Simulation summary

According to r2SCAN meta-GGA, Ni migration by the interstitial mechanism in theta-Al2O3 (C2/m) (path: the lowest for long-range travel along one line, charge 0) (remark: not checked against measurements) has a migration barrier of 0.44 eV, a migration volume (positive if pressure raises the barrier) of -0.8 Å³, a slope of the migration barrier with tensile biaxial strain in the (001) plane of 37 meV/% and a slope of the migration barrier with tensile strain under uniaxial stress along [100] of -8 meV/%.
At the DFT (PBEsol) level, the band of the bend of OH bonded to two Hf (the 2nd highest in wavenumber of 3 such; 3 modes per cell) at the reacting site before the step O-H* + MoO2Cl2 → O-MoO2Cl* + HCl on hydroxylated m-HfO2(001) surface at a bridging OH coverage of 7.6 nm⁻² (cell covering 1.1 square nanometres) (remark: not checked against measurements; rough, from few k-points) shows an infrared intensity (per cell, summed over both in-plane directions) of 1100 km/mol.
At the r2SCAN meta-GGA level, a Zn atom (bonded to 4 O; 3.11 Å from the defect) at interstitial H (charge -1; as a hydroxyl; nearest metals Zn at 2.5 Å, Zn at 2.8 Å, In at 2.8 Å, In at 2.8 Å and Zn at 2.8 Å) in amorphous oxide with a metal composition of In:Ga:Zn = 5:1:3 (remark: not checked against measurements; a learned potential made the glass; it may ionize in a larger cell; metals trap two of the electrons, and in HSE06 such forms are almost never as stable as charge +1; includes a lasting rearrangement of the glass; without the cell's charged background, about 0.2 eV higher per unit of positive charge; with the core hole its sign may differ) shows an initial-state Zn 1s binding-energy shift (relative to its element's mean in the defect-free film) of 0.06 eV and an initial-state Zn 1s binding-energy shift (relative to the same atom without the defect) of 0.37 eV.
According to DFT (PBEsol), antipolar orthorhombic (Pbca) Hf0.5Zr0.5O2 with Zn on 3.12% of the cation sites and compensating vacancies on 1.56% of the O sites (clamped to the polar phase's (111) plane at +2% biaxial strain, in its own lowest orientation, one quasi-random Zr16Hf15ZnO63 cell) (remark: not checked against measurements) has an energy relative to the polar Pca21 film of 2.7 meV per formula unit.
At the optB86b-vdW level, a parallel bilayer of WS2 sliding from AbA BcB to AbA CaC stacking (at +1% biaxial strain, sites lettered from the bottom, anions in capitals) (remark: not checked against measurements) shows a peak interlayer shear stress of 469 MPa.
At the r2SCAN meta-GGA level, the Mo_Ga defect in 3C-gallium phosphide (minimum-energy configuration at every charge state) (remark: not checked against measurements) shows an isotropic principal value of the elastic dipole (positive if it expands the crystal) (charge +1, Fermi level at the valence band top) of 2.6 eV.
According to DD-PBE0 on HSE06 geometries, the Ir_Si defect in 3C-silicon carbide (F-43m, #216) (3C, q = 0, S = 1/2, approx. Cs point group) (remark: probably depends on the cell's size) has a net spin on all the C atoms of 0.36 electrons, a net spin on all the Ir atoms of 0.21 electrons and a net spin on all the Si atoms of 0.43 electrons.
At the rev-vdW-DF2 level, the F adatom on the mixed Si/Ti-terminated Ti5Si3(0001) surface (lowest-energy site at a coverage of 2.1 F/nm²) (remark: this method missed its lab check on pure metals; not fully relaxed) shows an adsorption energy (F taken from gaseous HF minus ½ H2, negative if exothermic) of -2.66 eV.
At the r2SCAN meta-GGA level, the nitrogen-vacancy–hydrogen complex near the interface of SiO2-capped polar GaN (1.3 Å into the GaN from its (0001) gallium-face interface with SiO2 (interface 1)) (remark: one site in one model; the passivant doesn't stay bonded at the defect; includes a wider rearrangement of the stack; not checked against measurements) shows a binding energy (positive if bound) relative to a free H atom (charge -2 before and after) of 3.01 eV.
According to rev-vdW-DF2, the band of the rock of CH3 bonded to Si (the highest in wavenumber of 3 such; 2 modes per cell) at the reacting site after the step O-H* + SiMe3(OMe) → O-SiMe2(OMe)* + CH4 on amorphous SiO2 with 4.1 OH per nm² (1.5 nm² cell) (remark: not checked against measurements; one small patch, and a learned potential made the glass; the product may have lower forms) has an infrared intensity (per cell, field normal to the surface) of 47 km/mol.
At the optB88-vdW//rev-vdW-DF2 level, MoO2Br2* → MoOBr2* + O* on Mo-precovered, Si-terminated tetragonal MoSi2(112) (19.4 Mo/nm²) (1.24 nm² of surface per periodic cell) (remark: the same calculation in rev-vdW-DF2 missed its lab check on clean surfaces' barriers; the barrier may be far too high, as the path may not begin at the reactant's lowest pose; the clean surface's value is doubtful) shows an energy of the transition state less that on the clean surface, both relative to the gas of -3.73 eV.
At the r2SCAN meta-GGA level, an O atom (bonded to 4 In; 3.89 Å from the defect) at an O vacancy holding two H (charge 0; as two H on metals; the missing O was bonded to 2 In and 2 Ga; nearest metals Ga at 1.8 Å, In at 2.3 Å, Ga at 2.5 Å, In at 2.6 Å and Ga at 3.5 Å) in amorphous In-Ga oxide (In:Ga = 3:1) (remark: not checked against measurements; a learned potential made the glass; with the core hole its sign may differ) shows an initial-state O 1s binding-energy shift (relative to its element's mean in the defect-free film) of 0.26 eV and an initial-state O 1s binding-energy shift (relative to the same atom without the defect) of 0.01 eV.
According to PBEsol ΔSCF on r2SCAN+rVV10 geometries, an S atom (in SH; bonded to H, and to 2 In of the surface) of reacted H2S (split into SH (on In) and H (on O)) on bare (111) slab of bixbyite-phase In2O3 (surface coverage 0.56 nm⁻²) (remark: not checked against measurements; other products may be lower) has a core-level S 2p3/2 binding-energy shift (relative to S bonded to 2 H in gaseous H2S) of -2.78 eV.
At the r2SCAN+rVV10 level, the band of the O-H stretch of hydrogen-bonded OH bonded to Ti (the lower in wavenumber of 2 such; 2 modes per cell) on hydroxylated anatase TiO2(001) at a terminal-OH coverage of 4.7 per square nanometre (cell covering 1.3 square nanometres) (remark: not checked against measurements; the real surface's full reconstruction is left out) shows an infrared intensity (per cell, field normal to the surface) of 31 km/mol.
At the optB86b-vdW on r2SCAN geometries level, Au diffusion by exchange with a vacancy in tantalum nitride (TaN) (P-62m, #189) (Ta-site substitutional–vacancy pair, vacancy also on the Ta site) (remark: the same calculation in r2SCAN missed its lab check; may not be converged with the cell's size) shows an activation energy of diffusion at a fixed vacancy concentration of 3.70 eV.
According to ωB97X-D3(BJ), the gas-phase ligand exchange Ir(Me-amd)(CO)2 + SiH2Cl2 → IrCl(CO)2 + SiH2ClN(C(CH3)(NCH3))(CH3) (Me-amd: N,N'-dimethylacetamidinate) has an activation entropy at 298 K and 1 bar (from separated reactants, singlet path) of -207.8 J/(mol K) and a zero-point contribution to the activation enthalpy (from separated reactants, singlet path) of 10.2 kJ/mol.